Calculated properties

| Crystal | Symmetry | Case | Functional | Result |
|---|---|---|---|---|
| ZnCoP2S6 | P21 | - | r²SCAN+rVV10 | cell volume per atom 19 Å³ per atom |
| Ca3PbS4 | I-43m | - | r²SCAN | volumetric mass density 3.93 g/cm³; decomposition energy (negative if stable) 16 meV/atom; atomization energy per atom 4.60 eV per atom |
| orthorhombic Sc23TaTe12S24 | Pmm2 | - | HSEsol | formation energy from the elements -1.9 eV per atom |
| monoclinic Mo3NiPt2(001) surface | P2_1/m | no spin | r²SCAN | workfunction 5.1 eV |
| B1 TaC | - | face: (1 1 1) | GGA-PBEsol | relative area of the {111} form in the equilibrium morphology 0.0 % |
| monoclinic Na2CeO3 | C2/m | neutral missing Ce atom (VCe), Ce-rich | r²SCAN | ΔE_f 14.2 eV |
| tetragonal PbTi15O32 | P-4m2 | - | r²SCAN | total magnetic moment per atom 0.0 Bohr magnetons per atom |
| monoclinic Sr2CuPaO6(11-2) surface | P2_1/c | - | r²SCAN | γ_surf 1.1 J/m^2 |
| triclinic SbAs7O20 | P1 | - | r²SCAN | volumetric mass density 4.83 g/cm³; decomposition energy (negative if stable) 61 meV/atom; atomization energy per atom 4.03 eV per atom |
| orthorhombic Na4Cu2SbP | Amm2 | - | r²SCAN | cell volume per atom 22 Å³ per atom |
| Pt3Au | R3m | - | r²SCAN | cell volume per atom 16 Å³ per atom |
| tetragonal HfZr4Ge3(301) surface | I4/mcm | - | r²SCAN | γ_surf 1.9 J/m^2 |
| tetragonal YHf2VO8 | I-42m | - | r²SCAN | volumetric mass density 7.47 g/cm³; decomposition energy (negative if stable) 76 meV/atom; atomization energy per atom 7.16 eV per atom |
| tetragonal ScTiCN(001) surface | P4/mmm | - | r²SCAN | r²SCAN adsorption energy E_ads of molecularly adsorbed NH3 -0.52 eV |
| CsCuTe | R-3 | - | r²SCAN | cell volume per atom 38 Å³ per atom |
| orthorhombic Ta5Ga2Sn(100) surface | Fmmm | - | r²SCAN | workfunction 4.5 eV |